crystal & case & theory & remark & Si 2p3/2 core-level binding energy (CLBE, from the surface's pre-adsorption vacuum level, aligned to one measured peak) [eV] \\
\hline
pristine (-111) facet of m-HfO2 & Si atom (in CH3Cl2Si; bonded to C and 2 Cl, and to O of the surface) of reacted SiMeCl3 (split into CH3Cl2Si (on Hf and O) and Cl (on Hf)), 0.76 nm⁻² coverage & HSE06 ΔSCF on r²SCAN+rVV10 geometries & its lab check passed, but had no case like this; other products may be lower & 108.36 \\